Calculated properties

HSE06 + SOC predicts that AgScHfS4 (Imma) has a relaxation-time-normalized electrical conductivity of the undoped crystal parallel to the a axis at 900 K of 0.00050 ×10¹⁸ per Ω m s, a ratio of b-axis electrical conductivity to relaxation time at 900 K without doping of 0.00033 ×10¹⁸ per Ω m s and an undoped electrical conductivity over relaxation time along the c axis at 900 K of 0.00026 ×10¹⁸ per Ω m s.
r²SCAN+rVV10 predicts that NiPSe3 (C2/m) (at 600 K) has a frequency at 50% cumulative lattice thermal conductivity for 100 nm grains of 57 1/cm and a frequency at 90% cumulative lattice thermal conductivity for 100 nm grains of 103 1/cm.
r²SCAN+rVV10 gives Bi2Se6Sr3 (R-3m) a constant-volume specific heat (Cv, 298 K) of 0.231 J/(g K).
r²SCAN gives A15 RhV3 a Drude plasma frequency of 3.8 eV, a root mean square electron velocity on the Fermi surface of 0.39 ×10⁶ m/s, a logarithmic average phonon frequency ω_log of 25 meV, a root-mean-square phonon energy ħω_2 weighted by electron–phonon coupling of 27 meV, an electron-phonon coupling constant λ times mean square phonon energy of 200 meV² and a phonon energy at 50% of the integrated e-ph coupling strength λ of 26 meV.
PBEsol + SOC gives PtAg7 (Fm-3m) a room-temperature resistivity of 2.8 μΩ·cm.
r²SCAN predicts that Co3W (Pmmn) has an average phonon frequency of the W atoms of 133 1/cm and an average phonon frequency of the Co atoms of 222 1/cm.
r²SCAN+U gives Cl4CoNa2 (Pnma) (remark: without LO-TO splitting) a top zone-centre optical mode of 321 1/cm.
r²SCAN+rVV10 and r²SCAN gives CdC5ONH5Cl2 (C2/c) a frequency of the strongest IR mode of 1534 1/cm, an integrated IR intensity (strongest peak) of 845 km/mol, a total intensity of the IR-active modes of 4134 km/mol and a highest LO frequency of the IR-active modes of 3490 1/cm.